We ran r²SCAN on Bi2Sb2SeTe5 (Imm2) and found that its theoretical density is 7.073 g/cm³, its average nearest-neighbor distance ⟨dNN⟩ is 3.031 angstrom, its cell length a is 4.329 angstrom, its cell length b is 6.381 angstrom, its c is 23.43 angstrom and its mean bond length at the Sb site for 6-fold coordination is 3.176 angstrom.

We ran r²SCAN on an Ag substitutional on Zn (site 1 of 3) in CaZn11 (I41/amd) (1 of 22 replaced) and found that its cell length a is 10.56 angstrom, its c is 6.710 angstrom, its average distance from the dopant site to its 12 nearest neighbors is 2.836 angstrom and its change in cell volume per atom is 0.750 %.

When calcium pyrovanadate (C2/m) is calculated with LDA (remark: doubtful), the CBM effective mass is 1.83 m_0.

When an As substitutional on Ge (site 1 of 3) in La2Pt3HfGe4 (C222) (1 of 12 replaced) is calculated with r²SCAN, the N(E) within ~0.4 eV of EF is 0.341 states/eV per atom.

When Ba3LaO4 (C2/m) is calculated with HISS, the theoretical electronic band gap is 0.00 eV.

When a neutral La vacancy in LaCoO3 (R-3c) (40-atom cell) is calculated with r²SCAN+rVV10 (remark: doubtful: the moment doesn't fit the electron count, so bands are partly filled on this k-mesh), the theoretical E_LUMO − E_HOMO is 0.000 eV.

We ran GGA-PBEsol on the LiFeO3 (100) surface (Pnna) (7.1-Å-thick slab) (remark: not the ground state) and found that its theoretical electronic band gap is 0.00 eV.

We ran r²SCAN on a Li substitutional on Mo in Mo2GaC MAX phase (1 of 16 replaced) and found that its substitutional energy is -0.37 eV.

We ran HSE on PdCuGaO4 (Imma) and found that its theoretical widest band gap in the vicinity of the Fermi level is 0.769 eV and its theoretical E_LUMO − E_HOMO is 0.769 eV.

When the (010) surface of InAl4P2As3 (Cm) (4.0 Å film) is calculated with LDA, the CBM depth below vacuum is 3.82 eV.

When a Pd substitutional on Co in Ta2Co (I4/mcm) (1 of 8 replaced) is calculated with HSE (remark: doubtful: the average over energy may be far from the value at the Fermi level itself, and can even change the other way), the N(E) within ~0.4 eV of EF is 0.643 states/eV per atom.

When Ba3CaMg4P4H4 (I4mm) is calculated with r²SCAN, the ΔEf is -0.94 eV atom⁻¹.

We ran TASK on Rb2Cu2HfTe4 (C222) and found that its CBM effective mass is 0.56 m_0.

We ran r²SCAN on a neutral Rh interstitial in LaRh2P2 (P3221) (30-atom cell, from the pure elements) and found that its E_f is 0.37 eV.

We ran MS-PBEl on the (110) surface of ThNiSi (I41md) (10.0 Å film) and found that its N(E) within ~0.2 eV of EF is 0.932 states/eV per atom.

When the ordered In0.6Al0.4Sb (100) surface (I-4m2) (6.8-Å-thick slab) is calculated with HSE, the theoretical Eg^dir is 1.040 eV.

When KNa2Sb (Fm-3m) is calculated with GGA-PBEsol, the cell volume per atom is 28.4 Å3/atom.

When a neutral Pb vacancy (site 2 of 4) in Pb4Sn2S3Se3 (Pmm2) (24-atom cell) is calculated with r²SCAN, the average outward relaxation of the first-neighbor shell around the defect is 0.083 angstrom and the largest atomic shift in the host crystal is 0.268 angstrom.

We ran r²SCAN on the Cs2Cd2SPo2 (010) surface (C2/m) (11.8-Å-thick slab) and found that its surface energy is 0.29 J/m^2.

When Hf substituting for Ti in ZrTiSe3Te (P3m1) (1 in 4) is calculated with LDA (remark: doubtful: it includes the strain energy of another functional's geometry), the substitutional energy is -0.38 eV.

When InGa3N2Sb2 (R3m) is calculated with PET-MAD-S 1.6 (machine-learned potential), the incompressibility is 72 GPa.

We ran r²SCAN on the LaRhGe (100) surface (I41md) (8.7-Å-thick slab) and found that its N(E) within ~0.2 eV of EF is 0.621 states/eV per atom.

We ran r²SCAN on a Si substitutional on In (site 2 of 2) in KInBr3 (P-3) (1 of 8 replaced) and found that its cell length a is 8.566 angstrom, its c is 10.94 angstrom, its average distance from the dopant site to its 4 nearest neighbors is 2.522 angstrom and its change in cell volume per atom is -0.023 %.

When Zr5Se7O (R3m) is calculated with MACE-MPA-0 (machine-learned potential), the speed of sound (shear waves, polycrystal) is 2.416 km s⁻¹ and the Debye temperature from elastic constants is 278.7 K.